Simulation summary

HSE06 gives an O vacancy near the o-HfO2(100)/a-SiO2 interface (0.6 Å from interface 1 in a-SiO2, coordinated by 1 Hf and 1 Si) (remark: one site in one model; a metastable level; the carrier is trapped on other atoms nearby; not converged with the cell's size; this method missed its lab check) an ε(-1/-2) − E_VBM (orthorhombic HfO2) of 5.16 eV, an EC − ε(-1/-2) for orthorhombic HfO2 of 0.87 eV, a thermodynamic transition level ε(-1/-2) relative to the valence band maximum of amorphous SiO2 of 5.71 eV and a thermodynamic transition level (-1/-2), energy below the conduction band minimum of amorphous SiO2 of 1.76 eV.